{"compound": "monoclinic zirconium(IV) oxide", "system": "Nb_Zr", "method": "the study of a defect in HSE06 (with r²SCAN's lattice and size correction)", "defect's donor level by HSE06, below the conduction-band bottom [eV]": 1.60, "defect's acceptor level by HSE06, above the valence-band top [eV]": 4.32, "defect's deepest level by HSE06, from the nearer band edge [eV]": 1.60}
{"compound": "tricalcium disilicate (Ca₃Si₂O₇)", "space_group": "P2₁/c, #14", "system": "Cr_Si", "method": "the study of a defect in HSE06 (with r²SCAN's lattice and size correction)", "defect's donor level by HSE06, below the conduction-band bottom [eV]": 4.19, "defect's acceptor level by HSE06, above the valence-band top [eV]": 4.35, "defect's deepest level by HSE06, from the nearer band edge [eV]": 2.00}
{"compound": "Bi2MgO4", "space_group": "C2/m", "system": "Ta on Bi's site", "method": "the study of a defect in HSE06 (with r²SCAN's lattice and size correction)", "defect's donor level by HSE06, below the conduction-band bottom [eV]": 0.25, "defect's deepest level by HSE06, from the nearer band edge [eV]": 0.31}
{"compound": "Ag₂CdSiS₄", "space_group": "I4̄2m, #121", "system": "Cr_Ag", "method": "the study of a defect in HSE06 (with r²SCAN's lattice and size correction)", "defect's donor level by HSE06, below the conduction-band bottom [eV]": 0.83, "defect's deepest level by HSE06, from the nearer band edge [eV]": 0.83}
{"compound": "Sm₂As₄O₉", "space_group": "P1̄, #2", "system": "F_O", "method": "the study of a defect in HSE06 (with r²SCAN's lattice and size correction)", "remark": "4f levels left out", "defect's donor level by HSE06, below the conduction-band bottom [eV]": 2.06, "defect's acceptor level by HSE06, above the valence-band top [eV]": 3.07, "defect's deepest level by HSE06, from the nearer band edge [eV]": 2.06}
{"compound": "rutile tin(IV) oxide", "space_group": "P4₂/mnm, #136", "system": "As_Sn", "method": "a hydrogen-like model (on r²SCAN's band mass)", "remark": "a hydrogen-like estimate", "defect's donor level by HSE06, below the conduction-band bottom [eV]": 0.03, "defect's deepest level by HSE06, from the nearer band edge [eV]": 0.03}
{"compound": "Zn₃TeS₂", "space_group": "Cc, #9", "system": "Coᵢ", "method": "the study of a defect in HSE06 (with r²SCAN's lattice and size correction)", "defect's donor level by HSE06, below the conduction-band bottom [eV]": 0.30, "defect's deepest level by HSE06, from the nearer band edge [eV]": 0.51}
{"compound": "InSiTe₃", "space_group": "P3̄1m, #162", "system": "In_Te", "method": "the study of a defect in HSE06 (in r²SCAN+rVV10's lattice)", "defect's donor level by HSE06, below the conduction-band bottom [eV]": 0.05, "defect's acceptor level by HSE06, above the valence-band top [eV]": 0.97, "defect's deepest level by HSE06, from the nearer band edge [eV]": 0.34}
{"compound": "Al₄SbAs₃", "space_group": "P4̄3m, #215", "system": "Cl_As", "method": "the study of a defect in HSE06 (with r²SCAN+rVV10's lattice and size correction)", "defect's donor level by HSE06, below the conduction-band bottom [eV]": 0.52, "defect's deepest level by HSE06, from the nearer band edge [eV]": 0.52}
{"compound": "ilmenite lithium metaniobate", "system": "Va_Li", "method": "the study of a defect in HSE06 (with r²SCAN's lattice and size correction)", "defect's donor level by HSE06, below the conduction-band bottom [eV]": 4.41, "defect's acceptor level by HSE06, above the valence-band top [eV]": 1.20, "defect's deepest level by HSE06, from the nearer band edge [eV]": 1.20}
{"compound": "Sr₂SBr₂", "space_group": "P3̄m1, #164", "system": "W_Sr", "method": "the study of a defect in HSE06 (with r²SCAN+rVV10's lattice and size correction)", "defect's donor level by HSE06, below the conduction-band bottom [eV]": 1.00, "defect's acceptor level by HSE06, above the valence-band top [eV]": 4.26, "defect's deepest level by HSE06, from the nearer band edge [eV]": 1.21}
{"compound": "Ca4ZrTi3Ge4O20", "space_group": "P-1", "system": "V on Ti's site", "method": "the study of a defect in HSE06 (with r²SCAN's lattice and size correction)", "defect's donor level by HSE06, below the conduction-band bottom [eV]": 2.86, "defect's acceptor level by HSE06, above the valence-band top [eV]": 3.37, "defect's deepest level by HSE06, from the nearer band edge [eV]": 1.82}
{"compound": "rhombohedral samarium oxide fluoride", "system": "W_Sm", "method": "the study of a defect in HSE06 (with r²SCAN's lattice and size correction)", "remark": "4f levels left out", "defect's donor level by HSE06, below the conduction-band bottom [eV]": 1.63, "defect's acceptor level by HSE06, above the valence-band top [eV]": 4.61, "defect's deepest level by HSE06, from the nearer band edge [eV]": 2.85}
{"compound": "BeZnSi₂P₄", "space_group": "I4̄, #82", "system": "Nᵢ", "method": "the study of a defect in HSE06 (with r²SCAN's lattice and size correction)", "defect's donor level by HSE06, below the conduction-band bottom [eV]": 0.91, "defect's acceptor level by HSE06, above the valence-band top [eV]": 1.15, "defect's deepest level by HSE06, from the nearer band edge [eV]": 0.91}
{"compound": "Tm₂TiO₅", "space_group": "Pnma, #62", "system": "Tiᵢ", "method": "the study of a defect in HSE06 (with r²SCAN's lattice and size correction)", "remark": "4f levels left out", "defect's donor level by HSE06, below the conduction-band bottom [eV]": 0.49, "defect's deepest level by HSE06, from the nearer band edge [eV]": 2.39}
{"compound": "monoclinic lanthanum orthotantalate", "space_group": "P2₁/c, #14", "system": "W_Ta", "method": "the study of a defect in HSE06 (with r²SCAN's lattice and size correction)", "defect's donor level by HSE06, below the conduction-band bottom [eV]": 1.32, "defect's acceptor level by HSE06, above the valence-band top [eV]": 4.13, "defect's deepest level by HSE06, from the nearer band edge [eV]": 1.32}
{"compound": "Pb8Zr5Ti3O24", "space_group": "Pm", "system": "interstitial Ni", "method": "the study of a defect in HSE06 (in r²SCAN's lattice)", "defect's donor level by HSE06, below the conduction-band bottom [eV]": 0.08, "defect's deepest level by HSE06, from the nearer band edge [eV]": 1.61}
{"compound": "InAl₃P₄", "space_group": "P4̄3m, #215", "system": "Si_P", "method": "the study of a defect in HSE06 (in r²SCAN's lattice)", "defect's donor level by HSE06, below the conduction-band bottom [eV]": 2.21, "defect's acceptor level by HSE06, above the valence-band top [eV]": 0.72, "defect's deepest level by HSE06, from the nearer band edge [eV]": 0.72}
{"compound": "zircon-type lanthanum orthovanadate", "system": "Laᵢ", "method": "the study of a defect in HSE06 (with r²SCAN's lattice and size correction)", "defect's donor level by HSE06, below the conduction-band bottom [eV]": 1.33, "defect's deepest level by HSE06, from the nearer band edge [eV]": 1.94}
{"compound": "ilmenite-type magnesium titanium trioxide", "system": "Rh_Ti", "method": "the study of a defect in HSE06 (with r²SCAN's lattice and size correction)", "defect's donor level by HSE06, below the conduction-band bottom [eV]": 3.76, "defect's acceptor level by HSE06, above the valence-band top [eV]": 2.29, "defect's deepest level by HSE06, from the nearer band edge [eV]": 2.29}
{"compound": "InGa₃Sb₄", "space_group": "P4̄3m, #215", "system": "Mo_In", "method": "the study of a defect in HSE06 (with r²SCAN+rVV10's lattice and size correction)", "defect's donor level by HSE06, below the conduction-band bottom [eV]": 0.22, "defect's deepest level by HSE06, from the nearer band edge [eV]": 0.22}
{"compound": "BiSbS3", "space_group": "Pnma", "system": "Cl on S's site", "method": "the study of a defect in HSE06 (with r²SCAN+rVV10's lattice and size correction)", "defect's donor level by HSE06, below the conduction-band bottom [eV]": 0.24, "defect's acceptor level by HSE06, above the valence-band top [eV]": 1.53, "defect's deepest level by HSE06, from the nearer band edge [eV]": 0.24}
{"compound": "O1-NiO2", "space_group": "P-3m1", "system": "Cu on Ni's site", "method": "the study of a defect in HSE06 (with r²SCAN+rVV10's lattice and size correction)", "defect's donor level by HSE06, below the conduction-band bottom [eV]": 2.28, "defect's acceptor level by HSE06, above the valence-band top [eV]": 1.07, "defect's deepest level by HSE06, from the nearer band edge [eV]": 1.07}
{"compound": "Mg₃CdTe₄", "space_group": "P4̄m2, #115", "system": "Ga_Cd", "method": "the study of a defect in HSE06 (with r²SCAN+rVV10's lattice and size correction)", "defect's donor level by HSE06, below the conduction-band bottom [eV]": 0.64, "defect's acceptor level by HSE06, above the valence-band top [eV]": 2.36, "defect's deepest level by HSE06, from the nearer band edge [eV]": 0.64}
{"compound": "NdSb₃Se₆", "space_group": "P2₁/m, #11", "system": "S_Sb", "method": "the study of a defect in HSE06 (in r²SCAN+rVV10's lattice)", "remark": "4f levels left out", "defect's donor level by HSE06, below the conduction-band bottom [eV]": 1.04, "defect's acceptor level by HSE06, above the valence-band top [eV]": 0.10, "defect's deepest level by HSE06, from the nearer band edge [eV]": 0.10}
{"compound": "CuAu-ordered Ga₂SbAs", "space_group": "P4̄m2, #115", "system": "Te_As", "method": "a hydrogen-like model (on r²SCAN+rVV10's band mass)", "remark": "a hydrogen-like estimate", "defect's donor level by HSE06, below the conduction-band bottom [eV]": 0.00, "defect's deepest level by HSE06, from the nearer band edge [eV]": 0.00}
{"compound": "barium hexatitanate (BaTi₆O₁₃)", "space_group": "P1̄, #2", "system": "Ta_Ti", "method": "the study of a defect in HSE06 (with r²SCAN's lattice and size correction)", "defect's donor level by HSE06, below the conduction-band bottom [eV]": 0.59, "defect's deepest level by HSE06, from the nearer band edge [eV]": 0.59}
{"compound": "BaSr₃Ti₄O₁₂", "space_group": "I4mm, #107", "system": "Bi_Ti", "method": "the study of a defect in HSE06 (with r²SCAN's lattice and size correction)", "defect's donor level by HSE06, below the conduction-band bottom [eV]": 1.25, "defect's acceptor level by HSE06, above the valence-band top [eV]": 2.21, "defect's deepest level by HSE06, from the nearer band edge [eV]": 1.25}
{"compound": "Ti₃Sn₂O₁₀", "space_group": "Cmm2, #35", "system": "Mo_Ti", "method": "the study of a defect in HSE06 (with r²SCAN's lattice and size correction)", "defect's donor level by HSE06, below the conduction-band bottom [eV]": 0.49, "defect's deepest level by HSE06, from the nearer band edge [eV]": 1.23}
{"compound": "PtSi₆₄", "space_group": "R3̄m, #166", "system": "Mgᵢ", "method": "the study of a defect in HSE06 (with r²SCAN's lattice and size correction)", "defect's donor level by HSE06, below the conduction-band bottom [eV]": 0.43, "defect's deepest level by HSE06, from the nearer band edge [eV]": 0.41}
{"compound": "YSb₃Se₆", "space_group": "P2₁/m, #11", "system": "Sᵢ", "method": "the study of a defect in HSE06 (with r²SCAN+rVV10's lattice and size correction)", "defect's donor level by HSE06, below the conduction-band bottom [eV]": 0.88, "defect's acceptor level by HSE06, above the valence-band top [eV]": 0.43, "defect's deepest level by HSE06, from the nearer band edge [eV]": 0.43}
{"compound": "Lu₃TaO₇", "space_group": "C222₁, #20", "system": "Th_Lu", "method": "the study of a defect in HSE06 (with r²SCAN's lattice and size correction)", "defect's donor level by HSE06, below the conduction-band bottom [eV]": 1.15, "defect's acceptor level by HSE06, above the valence-band top [eV]": 3.97, "defect's deepest level by HSE06, from the nearer band edge [eV]": 1.15}